Computed values

gas-phase dissociation Si(tBu)Cl3 → Si(tBu)Cl2 + Cl | PBE0-D3(BJ)//ωB97X-D3(BJ) (remark: not checked against measurements) | bond dissociation energy at 0 K 4.68 eV
Si(001)-(2×1), otherwise clean, 1 subsurface C atom under the site, reaction SiH2* → SiH* + H* (decomposition of an adsorbed fragment; the group's H moves to a surface Si atom that is bonded to its site) bridging neighbouring atoms of two dimers in one row (Si and Si), periodic surface cell, 2.36 nm² | r2SCAN+rVV10 (remark: a state with two lone dangling bonds may have a lower, spin-polarized form) | zero-point correction to ΔE_rxn -0.02 eV
an isolated pair of neutral Rb and Pd atoms, lowest electronic state found, the interaction energy over the bare nuclei's repulsion | scalar-relativistic r2SCAN (remark: not checked against measurements) | ratio of the interatomic potential to the unscreened nuclear Coulomb repulsion at 0.7 Å 0.0240 | ratio of the interatomic potential to the unscreened nuclear Coulomb repulsion at 0.8 Å 0.0168 | ratio of the interatomic potential to the unscreened nuclear Coulomb repulsion at 0.9 Å 0.0115 | ratio of the interatomic potential to the unscreened nuclear Coulomb repulsion at 1 Å 0.00779 | ratio of the interatomic potential to the unscreened nuclear Coulomb repulsion at 1.1 Å 0.00532 | ratio of the interatomic potential to the unscreened nuclear Coulomb repulsion at 1.2 Å 0.00365
substrate-free HfO2 film 8 cation layers thick, cut parallel to the (112) plane of the tetragonal P42/nmc crystal, orientation given for a 3.6 × 3.6 × 5.2 Å bulk cell, excess oxygen bound as peroxide, 3 O per 36 Å² cell on each surface | LDA on r2SCAN+rVV10 geometries (remark: not checked against measurements) | total energy of the corresponding bulk phase relative to the bulk m-phase (P21/c) 114.6 meV per cation
F-43m 3C-SiC with Sb impurities filling 6.25% of the C sites (N_Sb = 3.0×10²¹ cm⁻³), periodic charge-neutral doping, pristine r2SCAN lattice constants, SOC not included | LAK on r2SCAN geometries (remark: the same calculation in HSE06 missed its lab check) | calculated bandgap shift upon doping, measured between the host-like band edges -1.008 eV
bare Pt(111), reaction SiMe2(NMe2)2 → SiMe2(NMe2)* + NMe2* (SiMe2(NMe2)2 = bis(dimethylamino)dimethylsilane), 1.07 nm² cell | r2SCAN+rVV10 (remark: not checked against measurements; its electronic state is in doubt) | adsorbed-product state energy with respect to the isolated reactants (with annealing of the surface) -2.64 eV
SiMe3F adsorbed on Si(100)-(2×1), with one OH and one H on each dimer, and every OH on the same side of the row, associative (non-dissociative) adsorption at 0.85 nm⁻² | r2SCAN+rVV10 (remark: not checked against measurements) | binding energy to the surface (negative if bound) -0.44 eV
Ru (P63/mmc), Ga on Ru's site at the top of the slip by 1/3[1-100] on (0001) | r2SCAN (remark: not checked against measurements; the reference site may not be converged) | segregation energy at the site closest to the fault plane (negative = bound) -0.591 eV | change in fault energy per 1% of sites, estimated for a dilute random solid solution -21.8 mJ/m²
amorphous InGaZnO4, In atom (bonded to 5 O; 3.89 Å from the defect) at an O vacancy holding one H (charge +1; as H on metal; the missing O was bonded to 1 In, 1 Ga and 1 Zn; nearest metals Zn at 1.9 Å, Ga at 2.0 Å, In at 2.2 Å, Ga at 2.6 Å and Ga at 2.9 Å) | r2SCAN (remark: such values missed their lab check, which had only other elements; a learned potential made the glass) | QCC C_Q for In-115 306 MHz | electric-field-gradient (EFG) asymmetry η 0.35
gas-phase ligand exchange CoCp2 + AlCl3 → CoCpCl + AlCpCl2 | ωB97X-D3(BJ) (remark: spin-contaminated) | transition-state entropy at 298 K and 1 bar (relative to the separated reactants, doublet path, step 1 of 2) -178.8 J/(mol K) | zero-point contribution to the transition-state enthalpy (relative to the separated reactants, doublet path, step 1 of 2) 5.2 kJ/mol
gas-phase ligand-exchange TS for Nb(CH3)3Cl2 + Si2H6 → NbH(CH3)2Cl2 + CH3SiH2SiH3, S = 0 pathway | ωB97X-D3(BJ) | magnitude of the imaginary wavenumber 253 cm^-1 | Nb–Si bond length (additional bond between the reactants) 2.68 Å | Mayer bond index of the additional Nb–Si bond joining the two reactants 0.46 | Nb–H bond length (additional bond between the reactants) 2.47 Å | Mayer bond index of the additional Nb–H bond joining the two reactants 0.12 | Hirshfeld group charge Q of the atoms originating from the first reactant -0.04 e
HfO2:Ti (Pca2₁, Ti on 6.25% of cation sites), coherent with the (001) plane of the polar phase at -1% biaxial strain, in its own most stable orientation, one SQS supercell (Hf30Ti2O64) | r2SCAN+rVV10 | volume per cation 32.37 Å³ | in-plane film stress, averaged over the two in-plane directions (tensile > 0) -5.0 GPa
the aqueous equilibrium [Mn(H2O)6]²⁺ + H2PO4⁻ ⇌ [Mn(H2PO4)(H2O)5]⁺ + H2O, ligand, in any protonation state: phosphate | LC-ωPBE-D3(BJ)/SMD//B3LYP-D4 with no outer waters (remark: the same calculation in ωB97M-V/SMD missed its lab check; the method's mean absolute error on like measurements is 8.8 log units) | log K for binding at 25 °C 5.4
pristine (0001) facet of α-phase Al2O3, surface O atom (bonded to 5 Al; 2.2 Å below the adsorbate-free surface's top heavy atom; one of 2 alike) beside intact adsorbed AlEt3, adsorption density 0.73 nm⁻² | r2SCAN ΔSCF on r2SCAN+rVV10 geometries (remark: its lab check passed, but had no case like this; at best metastable, as a reacted form is lower) | O 1s BE (vs. E_vac of the adsorbate-free surface, one-point calibration to experiment) 535.74 eV | ΔBE(O 1s) vs. the substrate peak 0.40 eV | initial-state contribution to the substrate-referenced oxygen 1s binding-energy shift 0.46 eV | final-state contribution to the O 1s core-level shift relative to the substrate peak -0.06 eV
interfacial H in the Ir(111)/Si3N4(0001) coincidence interface (beta polymorph of Si3N4), solute coverage 1 atom per 1.60 nm², 25:3 coincidence cell, 30° rotation, Si3N4 strained 3.2% and 3.2% | PBEsol (remark: the same calculation in r2SCAN missed its lab check; an idealized interface, with no sites tried inside the Si3N4) | solute-induced change in the work of separation per solute atom in the Rice-Wang model, solute on the Ir side after fracture (negative = embrittling) -0.10 eV
alpha-quartz silica (P3221, no. 154), Va_Si–Sn_Si, charge 0, atom: O with 1 Si at 1.58 Å and 1 Sn at 1.91 Å, 1.9 Å from the defect | r2SCAN ΔSCF (remark: such values missed their lab check) | O 1s XPS chemical shift relative to the defect-free host -1.12 eV | initial-state contribution to the O 1s core-level shift relative to the perfect crystal -0.57 eV | core-hole screening component of the oxygen 1s XPS chemical shift vs. the defect-free crystal -0.55 eV
Fd-3m silicon host with indium impurities at 3.12% occupancy of the Si site (1.5×10²¹ cm⁻³), periodic charge-neutral doping, pristine r2SCAN lattice constants, SOC not included | TASK on r2SCAN geometries (remark: the same calculation in HSE06 missed its lab check) | calculated energy gap change of the dopant-free host with an equal number of holes in a homogeneous neutralizing background 0.034 eV | optical mass of the pristine host at the same hole density with compensating jellium 0.363 m₀ | bare plasma energy of the undoped host with the same number of holes in jellium 2.42 eV
surface site with coordination number 5 on α-AlF3(01-12), reaction Al(CH3)2* + F* + CH4(g) → Al(CH3)3* + HF(g) at a top Al atom (originally bonded to 5 F), 1.92 nm^2 surface supercell | r2SCAN+rVV10 (remark: not checked against measurements; a state may be metastable; includes a rearrangement of the surface) | energy change on ligand uptake 3.05 eV
ionizing electron–ZrF(OH) collision producing ZrF + OH⁺ + 2e in the gas phase | ωB97M-V//ωB97X-D3(BJ) (remark: not checked against measurements; a ground state's spin is unsure) | 0 K thermochemical limit for the reaction 18.37 eV
gas-phase reaction P(OMe)3 → P(OMe)2 + OMe | PBE0-D3(BJ) (remark: not checked against measurements) | reaction enthalpy for bond cleavage at 298 K 361.6 kJ/mol | entropy of reaction at 298 K and 1 bar 178 J/(mol K)
gas-phase reaction Mo(CF3)F5 → MoF5 + CF3 | a collision-limit estimate on PBE0-D3(BJ) (remark: not checked against measurements) | common logarithm of an upper bound on the high-pressure-limit rate constant in s⁻¹ at 200 °C 11.5 | common logarithm of an upper bound on the high-pressure-limit rate constant in s⁻¹ at 300 °C 13.0
amorphous gallium-zinc oxide (1:1 Ga:Zn), Ga atom (neighbours O at 1.79, 1.83 and 1.86 Å; nearest metal Zn at 2.78 Å; 1.91 Å from the defect) with the most spin in its sphere at an O vacancy (charge +1; the missing O was bonded to 1 Ga and 2 Zn; nearest metals Zn at 1.7 Å, Ga at 1.9 Å, Zn at 2.1 Å, Ga at 3.1 Å and Ga at 3.4 Å) | HSE06 on r2SCAN geometries (remark: a learned potential made the glass; this form is never the stable one in HSE06) | s-orbital spin population in the atom's PAW sphere 0.060 electrons | p-electron spin moment of the atom within its PAW sphere 0.099 electrons | net spin of d character in the atom's projector augmented-wave sphere 0.015 electrons
reaction N2* → 2 N* on Si-terminated TiSi(210) (axes b < c < a) | harmonic transition-state theory on RPBE//rev-vdW-DF2 | log10(k_f/s⁻¹) at 200 °C -2.5 | log10(k_f/s⁻¹) at 300 °C -0.1 | log10(k_f/s⁻¹) at 400 °C 1.6 | log10 of the reverse rate constant in s⁻¹ at 300 °C, per site at unit coverages -8.8 | base-10 logarithm of the reactive sticking coefficient at 300 °C -13.0
reaction Ti(CH3CH(CH2)CH3)CpCl2* + H* → TiCpCl2* + CH3CH(CH3)CH3* on Al-terminated Al3Ti(110) | harmonic transition-state theory on RPBE//rev-vdW-DF2 | lg(k_f/s⁻¹) at 200 °C, site-normalised, unit coverages 8.2 | lg(k_f/s⁻¹) at 300 °C, site-normalised, unit coverages 9.1 | lg(k_f/s⁻¹) at 400 °C, site-normalised, unit coverages 9.7 | log10 of the reverse rate constant in s⁻¹ at 300 °C, per site at unit coverages -9.6
wurtzite CoO(0001) with 5.7 bridging OH per nm² (a model of native cobalt oxide), tricarbonyl(trimethylenemethane)ruthenium adsorbed on a full inhibitor layer of acetylacetone (enol) (bound by Hacac + OH* → C5H7O2* + H2O; 2.8 per nm²), simulation cell cross-section 1.40 nm² | transition-state theory on HSE06-D3(BJ)//r2SCAN+rVV10 (remark: not checked against measurements; with estimated vibrations) | log10 of the molecular desorption rate constant in s⁻¹ at 150 °C 12.6
amorphous MoO3 with an OH density of 4.1 nm⁻², as a model of native Mo oxide, MoCl5 adsorbed on a full inhibitor layer of aniline (bound by aniline + OH* → C6H6N* + H2O; 2.7 per nm²), less one molecule per cell,, simulation cell cross-section 1.46 nm² | HSE06-D3(BJ)//r2SCAN+rVV10 (remark: not checked against measurements; one patch of a glass that a learned potential made) | adsorption energy for molecular (undissociated) adsorption, negative if favorable -1.88 eV
an isolated pair of neutral He and Se atoms, lowest electronic state found, relative to the separate atoms | scalar-relativistic Hartree-Fock (remark: not checked against measurements) | pair potential V(r) at r = 1.3 Å 4.342 eV | pair potential V(r) at r = 1.4 Å 3.452 eV | pair potential V(r) at r = 1.5 Å 2.923 eV | pair potential V(r) at r = 1.6 Å 2.603 eV | pair potential V(r) at r = 1.8 Å 1.683 eV | pair potential V(r) at r = 2 Å 0.919 eV
amorphous Si3N4, surface groups: 4.3 NH2/nm² + 4.3 NH/nm², reaction [C2H3O2]* + Ru(tmm)(CO)3 → [C2H3O2]Ru(tmm)(CO)2* + CO (Ru(tmm)(CO)3 = tricarbonyl(trimethylenemethane)ruthenium) at a full inhibitor layer of acetic acid (bound by AcOH + NH2* → C2H3O2* + NH3; 4.3 per nm²), less one molecule per cell,, simulation cell cross-section 1.16 nm² | r2SCAN+rVV10 (remark: not checked against measurements; its edge-sharing tetrahedra may be unusually reactive; one patch of a glass that a learned potential made; the slab has a lower form) | ΔE, separated reactants → adsorbed products 0.61 eV | reaction energy from the separated reactants to the separated products 0.92 eV
gas-phase dissociation SiH2(NHtBu)⁻ → SiH(NHtBu)⁻ + H | ωB97M-V//ωB97X-D3(BJ) (remark: not checked against measurements) | D(0 K) 3.28 eV
gas-phase reaction Ta(NEt)Br3 → Ta(NEt)Br2 + Br | r2SCAN-D4//PBE0-D3(BJ) | reaction enthalpy for bond cleavage at 298 K 411.3 kJ/mol
transformation of H2O2 plus SiH(OH)(GeH3)(SiH3) into H2O plus Si(OH)2(GeH3)(SiH3) under aqueous conditions, 1 molar in pure water, molecules treated as undissociated, explicit solvent omitted | ωB97M-V/SMD//B3LYP-D4 (remark: checked against only a few measurements) | Gibbs free energy of reaction at 25 °C -433.0 kJ/mol | E_el(products) − E_el(reactants) -449.6 kJ/mol
4H-SiC with SiO2 films on its polar faces, Si atom (bonded to 3 C at 1.84 to 1.86 Å; 2.1 Å from the defect's centre; 5.8 Å into the 4H-SiC from the interface at the Si face (0001) of 4H-SiC) at a C vacancy with 3 N in place of 3 Si beside it (charge +2; spin moment 1 μB; 3.7 Å into the 4H-SiC from the interface at the Si face (0001) of 4H-SiC) in a stack | HSE06 ΔSCF (remark: atoms' shifts narrowly missed their lab check; one small model of the interface; the mean of any spin-split line; includes a wider rearrangement of the stack; atoms move off their sites; the frozen core made Si's shifts 12% too large in test molecules) | ΔE_B(Si 2p) relative to the mean E_B inside the 4H-SiC without the defect 0.32 eV